First-principles data

tetragonal strontium molybdate(VI) | r2SCANh | computed minimum direct band gap: 5.09 eV | theoretical density: 4.71 g cm⁻³ | energy above the convex hull of competing phases: -262 meV per atom; vs lab value: density = 4.701 g/cm³ (tetragonal, 298 K)